First-principles data

Cs2IF (P4/nmm)
functional: r2SCAN shifted to the HSE06 gap+SOC
refractive index at 589 nm (E ⊥ c): 1.70
refractive index nc at 589 nm: 1.69

57R-SiC (R3m)
functional: r2SCAN shifted to the HSE06 gap
refractive index at 589 nm (E ⊥ c): 2.56
refractive index nc at 589 nm: 2.60
measured: SiC (hexagonal moissanite, P63mc): refractive index = 2.691 (single crystal, at 589 nm, along c); SiC (α): refractive index = 2.648 (at 589 nm, in the basal plane, mean for alpha-type)

CaRuO4 (Pbcn)
functional: r2SCAN shifted to the HSE06 gap
refractive index n along [100] at λ = 589 nm: 2.72
refractive index along the b axis at 589 nm: 2.73
refractive index nc at 589 nm: 3.09

TlOsO3 (R-3)
functional: r2SCAN+rVV10 shifted to the HSE06 gap
refractive index at 589 nm (E ⊥ c): 4.11
refractive index nc at 589 nm: 2.89

BaCaLaBiO6 (P42/nnm)
functional: r2SCAN shifted to the HSE06 gap
refractive index at 589 nm (E ⊥ c): 2.08
refractive index nc at 589 nm: 2.04

C12H8Br2N2O2 (P21/c)
functional: r2SCAN+rVV10 shifted to the HSE06 gap
refractive index along the b axis at 589 nm: 1.75
refractive index along c* at a wavelength of 589 nm: 2.03
refractive index n along [100] at λ = 589 nm: 2.20

CsNH2 (P1)
functional: r2SCAN shifted to the HSE06 gap
n(589 nm) at 23° from the a axis: 1.63
refractive index at 589 nm in a direction 43° from the b axis: 1.66
index of refraction at 589 nm for light polarized 54° from the c-axis: 1.72

ordered Na0.5Li1.5ThSe3 (C2/m)
functional: r2SCAN shifted to the HSE06 gap
index of refraction at 589 nm for light polarized 4° from the c-axis: 2.53
refractive index along the b axis at 589 nm: 2.67
RI at 589 nm (almost normal to the bc plane): 2.67

Li7IrO6 (R3)
functional: r2SCAN shifted to the HSE06 gap
refractive index at 589 nm (E ⊥ c): 1.71
refractive index nc at 589 nm: 2.17

La4Zn3O9 (Pnma)
functional: r2SCAN shifted to the HSE06 gap
refractive index n along [100] at λ = 589 nm: 2.05
refractive index along the b axis at 589 nm: 2.12
refractive index nc at 589 nm: 2.09

ordered K1.5Li0.5ZnH4 (P-3m1)
functional: r2SCAN shifted to the HSE06 gap
refractive index at 589 nm (E ⊥ c): 1.78
refractive index nc at 589 nm: 1.77

KPbPuCl6 (P42nm)
functional: r2SCAN+rVV10 shifted to the HSE06 gap
refractive index at 589 nm (E ⊥ c): 1.71
refractive index nc at 589 nm: 1.74

NaAgPuCl6 (P-31c)
functional: r2SCAN+rVV10 shifted to the HSE06 gap
refractive index at 589 nm (E ⊥ c): 2.33
refractive index nc at 589 nm: 2.35

BaPb3S4 (Cmmm)
functional: r2SCAN shifted to the HSE06 gap+SOC
refractive index n along [100] at λ = 589 nm: 3.86
refractive index along the b axis at 589 nm: 4.01
refractive index nc at 589 nm: 3.91

Ag3TcCl7 (Cm)
functional: r2SCAN+rVV10 shifted to the HSE06 gap
n(589 nm) at 15° from the a axis: 2.47
index of refraction at 589 nm for light polarized 29° from the c-axis: 2.59
refractive index along the b axis at 589 nm: 2.75

tetraphosphorus nonaoxide (P4O9) (R-3c)
functional: r2SCAN+rVV10 shifted to the HSE06 gap
refractive index at 589 nm (E ⊥ c): 1.70
refractive index nc at 589 nm: 1.66

BiSbO3 (C2/c)
functional: r2SCAN shifted to the HSE06 gap
refractive index along the b axis at 589 nm: 2.38
n(589 nm) at 42° from the a axis: 2.42
index of refraction at 589 nm for light polarized 27° from the c-axis: 2.47

Rb2VSe3 (C2/m)
functional: r2SCAN+rVV10 shifted to the HSE06 gap
refractive index along the b axis at 589 nm: 2.08
n(589 nm) at 14° from the a axis: 2.32
index of refraction at 589 nm for light polarized 48° from the c-axis: 2.47

YRhF7 (P21/c)
functional: r2SCAN shifted to the HSE06 gap
index of refraction at 589 nm for light polarized 31° from the c-axis: 1.71
refractive index along the b axis at 589 nm: 1.80
n(589 nm) at 59° from the a axis: 1.98

In2TeSe2 (C2/m)
functional: r2SCAN+rVV10 shifted to the HSE06 gap
refractive index along the b axis at 589 nm: 3.37
refractive index n along [100] at λ = 589 nm: 3.55
refractive index along c* at a wavelength of 589 nm: 4.13

Cs2ZnGe2O6 (C2221)
functional: r2SCAN shifted to the HSE06 gap
refractive index n along [100] at λ = 589 nm: 1.73
refractive index along the b axis at 589 nm: 1.75
refractive index nc at 589 nm: 1.73

BaAmF5 (C2/c)
functional: r2SCAN shifted to the HSE06 gap
index of refraction at 589 nm for light polarized 34° from the c-axis: 1.56
refractive index along the b axis at 589 nm: 1.58
n(589 nm) at 37° from the a axis: 1.58